Within r2SCAN on HSE06 geometries, F on O's site next to F on O's site in HfO2 (Pca21) (charge +1, spin 1/2, on the O site with 3 Hf at a mean 2.10 Å and the O site with 3 Hf at a mean 2.10 Å, about C1 symmetry, nucleus: Hf with 7 O at 2.05 to 2.23 Å, 3.34 Å from the atom with the most spin) (remark: this charge is never the stable one; the electron may be partly the host's own) is found to have a local spin population from Voronoi analysis of 0.020 electrons.

Vanadium incorporated on the silicon sublattice next to a vacant carbon site in 4H-SiC (No. 186) (4H polytype, charge +2, spin 1/2, on the hexagonal site of C and the quasi-cubic site of Si, about Cs symmetry, nucleus: C with 4 Si at 1.86 to 1.97 Å, 2.85 Å from the atom with the most spin) was studied in r2SCAN on HSE06 geometries, where its local spin population from Voronoi analysis equals 0.026 electrons.